Calculated properties

- (100) silicon with a 2×1 dimer reconstruction and every dimer atom singly F-terminated, etch step (*Si)SnF3 + F2(g) → *SiF + SnF4(g) (F2 breaking the last Sn-Si back bond; once the site has reacted with 2 F2; Sn in place of the reacting Si atom), lateral cell size: 1.18 nm²: r2SCAN+rVV10 (remark: may include the relief of strain in an etched pit) length of the new Si-F bond in the product 1.61 Å
- amorphous SiO<sub>2</sub> with a surface OH concentration of 4.1 × 10¹⁴ cm⁻², etch step (*O)2SiF2 + HF(g) + NH3(g) → (*O)SiF3 + *OH + NH3(g) (HF breaking the Si-O back bond, with NH3 as the proton's relay), four-coordinate silicon site, initial bond distances 1.58 and 1.58 Å to fluorine, 1.59 and 1.61 Å to oxygen, 1.45 nm² cell: r2SCAN+rVV10 (remark: one patch of a glass that a learned potential made; one site of one small amorphous model; the reference surface relaxed to a lower form; the surface is metastable, as it has a lower form) length of the new Si-F bond in the product 1.58 Å, length of the new O-H bond in the product 0.96 Å
- (10-10) surface of β-Si<sub>3</sub>N<sub>4</sub> terminated by NH<sub>2</sub> (4.5 nm⁻²) and NH (4.5 nm⁻²), etch step (*N)3Si(NH2) + HF(g) + HF(g) → (*N)3SiF + HF(g) + NH3(g) (HF replacing NH2, with a second HF as the proton's relay), lateral cell size: 1.32 nm²: r2SCAN+rVV10 length of the new Si-F bond in the product 1.62 Å